According to hybrid DFT (HSE06), chalcopyrite GaCuS2 has a lattice constant a of 5.365 Å, a lattice constant c of 10.53 Å, a density of 4.324 g/cm³ and a mean distance to the nearest neighbour of 2.301 Å. Experiment gives it a = 5.36, c = 10.49 Å (tetragonal) and a density of 4.35 g/cm³ (chalcopyrite).
At the PBE0 level, Zn3Cd3S5Se [P3m1] shows a calculated band gap of 2.97 eV.
According to HISS, ZrFe4Pd [F-43m] has a calculated band gap of 0.00 eV.
At the PET-MAD-S 1.6 (machine-learned potential) level, Al5ScN6 [P-4m2] (+0.8% biaxial strain in the (110) plane) shows a mean lattice thermal conductivity at 300 K of 109.2 W/(m K), a lattice thermal conductivity across the c axis at 300 K of 133.7 W/(m K), a lattice thermal conductivity along the c axis at 300 K of 60.22 W/(m K) and a mean lattice thermal conductivity at 300 K with a single isotope of each element of 109.3 W/(m K).
At the PET-OMat-S (machine-learned potential) level, Sr2PI [P-3m1] shows an elastic constant C44 of 5.80 GPa, a Poisson's ratio (Hill average) of 0.297, a longitudinal speed of sound in a polycrystal of 3.307 km/s, a transverse speed of sound in a polycrystal of 1.776 km/s and an elastic Debye temperature of 179.4 K.
At the hybrid DFT (HSE06) level, BiAg2AsO6 [C2] (remark: doubtful: it includes the strain energy of another functional's geometry) shows an energy of mixing from AgAsO3 and AgBiO3 in the C2/m structure of 17.46 meV/atom.
At the AM05+SOC level, AuZrBeLi [F-43m] shows a formation energy of -0.27 eV/atom.
According to DFT (LDA), Sn2TiTe6 [P-31m] (remark: doubtful: it relaxed to a cell whose proportions differ from the given one's by over 8%; without LO-TO splitting) has a highest zone-center phonon of 225 cm-1.